When gaseous Al(CH3CH(CH2)CH3)Cl2 (10 Pa in 100 Pa of N2) is calculated with unimolecular rate theory on PBE0-D3(BJ) (remark: the same calculation in ωB97M-V missed its lab check on main-group rates), the log10 of the total one-step unimolecular decomposition rate in s⁻¹ (100 °C) is -3.9, the log10 of the total one-step unimolecular decomposition rate in s⁻¹ (200 °C) is -0.5, the log10 of the total one-step unimolecular decomposition rate in s⁻¹ (300 °C) is 1.8, the log10 of the total one-step unimolecular decomposition rate in s⁻¹ (400 °C) is 3.4 and the temperature at which the total one-step unimolecular decomposition rate reaches 0.01 s⁻¹ is 150 °C.

When the gas-phase reaction GaMe2(CH2Ph) → GaMe2 + CH2Ph is calculated with ωB97M-V//PBE0-D3(BJ) (remark: not checked against measurements), the bond dissociation enthalpy at 298 K is 265.3 kJ/mol, the Gibbs energy of reaction at 298 K and 1 bar is 214 kJ/mol, the Gibbs energy of reaction at 500 K and 1 bar is 176 kJ/mol and the Gibbs energy of reaction at 700 K and 1 bar is 138 kJ/mol.

We ran HSE06 on Ar in an interstitial position in anatase (TiO<sub>2</sub>) (chemical potentials referenced to the elemental phases) (remark: a lower state may be missing; not checked against measurements) and found that its formation energy with Fermi level at valence band top (charge 0) is 6.12 eV.

We ran r2SCAN+rVV10 on rescaled rev-vdW-DF2 geometries on Sc substituting for one Co atom at a depth of 0.7 Å in Si-terminated CoSi<sub>2</sub>(111) (off-site relaxation of Sc) (remark: the same calculation in rev-vdW-DF2 missed its lab check on pure metals; the thin clean slab is slightly more stable with its upper planes slid; metastable, as a structure with a displaced host atom lies lower; reference state: a host atom moved far off its site) and found that its segregation energy (from the like site 3.8 Å deep, negative if this site is favored) is -1.23 eV.

We ran HSE06 on Lu<sub>3</sub>Ni<sub>2</sub>Ge<sub>3</sub> (Cmcm) (relaxed using the r2SCAN functional, a the shortest axis and c the longest) and found that its mean Fermi velocity is 5.78 ×10⁵ m/s.

We ran TASK on r2SCAN geometries on Te-doped Si (Fd-3m, 3.12 at.% substitutional Te, 1.5×10²¹ cm⁻³) (non-SOC calculation, ordered array of neutral impurities, host at its undoped r2SCAN lattice constants) (remark: not checked against measurements) and found that its Fermi level above the conduction band edge (undoped host with as many electrons in rigid bands) is 0.536 eV and its density of states at the Fermi level (undoped host with as many electrons in rigid bands) is 9.9e+21 per eV per cm³.

We ran rev-vdW-DF2//r2SCAN+rVV10 on Mo(CO)6 adsorbed on bare C54-TiSi<sub>2</sub>(001) slab (slab cell with a surface area of 1.57 nm²) (remark: not checked against measurements; includes a rearrangement of the surface; the adsorbed molecule has a nearly broken bond; the slab has a lower form) and found that its molecular adsorption energy (negative if bound) is -2.85 eV.

We ran RPBE on r2SCAN geometries on the recoil ejection of C from the surface of clean TaC(100) surface (momentum imparted along the outward normal to the topmost atom, C, held to the surface by 5 C-Ta bonds, 0.79 nm² surface cell at 0 K) (remark: not checked against measurements) and found that its frozen-atom removal energy (to take neutral C far away with every atom frozen) is 8.32 eV.

We ran r2SCAN+rVV10 on rev-vdW-DF2 geometries on an ordered monolayer of the alkyne C10H18 (Si-H* + R-C≡CH → Si-CH=CHR*, R = octyl) on Si(111), with one H on each top Si atom (remark: not checked against measurements; a small difference, which magnifies errors) and found that its reaction energy per added molecule (on going from 3.13 to 3.91 per nm², negative if favourable) is -3.3 eV and its reaction energy per added molecule (on going from 3.91 to 5.21 per nm², negative if favourable) is -1.4 eV.

We ran ωB97M-V//ωB97X-D3(BJ) on the Br⁻ + SeO<sub>2</sub>Br dissociation channel of isolated SeO<sub>2</sub>Br<sub>2</sub>⁻ (remark: not checked against measurements) and found that its dissociation energy at 0 K is 1.93 eV.

When the reaction Ru(C6H6)(chd·H)* + H2 → Ru(chd·H)(H2)* + C6H6 (with the co-reactant's H-H bond parted) on amorphous Si3N4 with 4.3 NH2 and 4.3 NH per nm², carrying the product of N-H* + Ru(C6H6)(chd) → N-Ru(C6H6)(chd·H)* (1.16 nm² cell) is calculated with r2SCAN+rVV10 (remark: its edge-sharing tetrahedra may be unusually reactive; one patch of a glass that a learned potential made; the precursor's own reaction is doubtful; the slab has a lower form), the length of the new Ru-H bond in the product is 1.53 Å.

When the gas-phase dissociative electron attachment e⁻ + n-C3F7OCF=CF2 → n-C3F7⁻ + CF2CFO (parent molecule: perfluoro(propyl vinyl ether)) is calculated with PBE0-D3(BJ)//ωB97X-D3(BJ) (remark: not checked against measurements), the thermochemical threshold energy at 0 K is 0.17 eV.

When NaCl-type ScBi (crystal structure from r2SCAN) is calculated with r²SCAN (remark: without dispersion, so weakly bound layers or chains may lie too far apart), the product ρλ of resistivity and mean free path (constant mean free path) is 53.5 ×10⁻¹⁶ Ω m².

We ran r²SCAN on Rh on the Si site in zinc blende Si<sub>0.5</sub>Ge<sub>0.5</sub> (an ordered alloy, charge -1, atom: Ge with 3 Si at 2.33 to 2.41 Å and 1 Rh at 2.36 Å, 2.4 Å from the defect) (remark: metastable, as the same atoms form a lower defect) and found that its Bader charge of Ge (ground state) is -0.24 e and its change in the Bader charge of Ge (from the perfect crystal) is 0.11 e.

When a surface Ir atom (bonded to 9 Ir, and to 2 C of the adsorbate; 0.1 Å above the adsorbate-free surface's top heavy atom; one of 2 alike) beside intact adsorbed pyridine on bare Ir(111) (coverage 0.98 per nm²) is calculated with r2SCAN ΔSCF on r2SCAN+rVV10 geometries (remark: its lab check passed, but had no case like this), the core-level Ir 4f7/2 binding energy (from the Fermi level, calibrated to one measured line) is 60.61 eV, the core-level Ir 4f7/2 binding-energy shift (relative to the substrate's own line) is -0.20 eV, the initial-state part of the Ir 4f7/2 shift (relative to the substrate's own line) is -0.38 eV and the final-state (screening) part of the Ir 4f7/2 shift (relative to the substrate's own line) is 0.18 eV.

We ran r²SCAN on B on O's site in wurtzite ZnO (P63mc) and found that its Bader charge of the B atom (defect charge +3) is 2.40 e.

When W<sub>2</sub>CoB<sub>2</sub> (Immm) (relaxed using the r2SCAN functional, a the shortest axis and c the longest) is calculated with LAK, the mean Fermi velocity is 4.35 ×10⁵ m/s.

We ran transition-state theory on optB88-vdW//r2SCAN+rVV10 on trihydrido(trimethylamine)aluminium adsorbed on a full inhibitor layer of aniline (bound by aniline → C6H6N* + ½ H2; 1.9 per nm²), less one molecule per cell, on clean Ru(0001) (slab cell with a surface area of 1.57 nm²) (remark: not checked against measurements; with estimated vibrations) and found that its Arrhenius activation energy of molecular desorption (250 °C) is 3.53 eV, its log10 of the rate constant of molecular desorption in s⁻¹ (150 °C) is -25.2, its log10 of the rate constant of molecular desorption in s⁻¹ (250 °C) is -17.1 and its log10 of the rate constant of molecular desorption in s⁻¹ (350 °C) is -11.7.

When the gas-phase dissociative electron attachment e⁻ + Ga(tBu)3 → Ga(tBu)2⁻ + tBu is calculated with r2SCAN-D4//ωB97X-D3(BJ) (remark: not checked against measurements), the thermochemical threshold energy at 0 K is 1.11 eV.

We ran HISS on oxygen vacancy near the a-HfO<sub>2</sub>/a-In<sub>2</sub>O<sub>3</sub> interface (0.3 Å into the amorphous In2O3 from interface 2, total charge 0, reaction: the O vacancy + H2 → 2 H on its cations) (remark: one path at one site in one model; not checked against measurements) and found that its energy of the transition state relative to the neutral site alone and H2 in the gas is 1.15 eV and its energy of the final state relative to the neutral site alone and H2 in the gas is -0.01 eV.

When Si–C bond cleavage by aqueous HF<sub>2</sub>⁻ in the low-k organosilicate cluster model SiF<sub>3</sub>-CH<sub>3</sub> (associative pathway, 4 additional explicit waters, etchant concentration 1 mol/L) is calculated with r2SCAN-D4/SMD//B3LYP-D4 (remark: this method missed its lab check; the change with temperature is unreliable), the log10 of the Eyring rate per bond in s⁻¹ (80 °C, 1 mol/L of etchant) is -2.6.

We ran r2SCAN+rVV10 on the reaction MoCl5 → MoCl4* + Cl* at a full inhibitor layer of aniline (bound by aniline + OH* → C6H6N* + H2O; 2.3 per nm²) on hydroxylated m-ZrO<sub>2</sub>(-111) with 4.5 × 10¹⁴ bridging OH/cm² (slab cell with a surface area of 1.33 nm²) (remark: not checked against measurements; an unconfirmed saddle; other bonds change too) and found that its transition-state energy (relative to the separated reactants) is -1.79 eV, its activation barrier (from the adsorbed state) is 0.35 eV and its shift of the transition-state energy by the inhibitor (inhibited less uninhibited surface, each at its best site) is 1.14 eV.

We ran r2SCAN molecular dynamics on one impact of a neutral 25 eV H atom on bare monoclinic HfO2(-111) (incident along the normal, aimed at a point 0.1 Å from the highest Hf atom, on a line that passes 1.69 Å from O at the top and 0.10 Å from Hf 0.9 Å below the top, slab at 0 K) (remark: one trajectory, not a mean) and found that its greatest depth of the H (below the host's highest atom, negative above it) is 0.07 Å, its closest approach of the projectile to any Hf atom is 0.84 Å, its closest approach of the projectile to any O atom is 1.58 Å, its greatest recoil energy of any of the slab's O atoms is 0.07 eV and its greatest recoil energy of any of the slab's Hf atoms is 0.55 eV.

When an O atom (bonded to 4 In; 3.80 Å from the defect) at interstitial H (charge +1; as a hydroxyl; nearest metals In at 2.7 Å, In at 2.8 Å, In at 2.8 Å, Ga at 3.0 Å and In at 3.2 Å) in amorphous In-Ga-O with In:Ga = 3:1 is calculated with LAK on r2SCAN geometries (remark: such values missed their lab check; a learned potential made the glass; includes a lasting rearrangement of the glass), the quadrupole coupling C_Q of ¹⁷O is 2.14 MHz.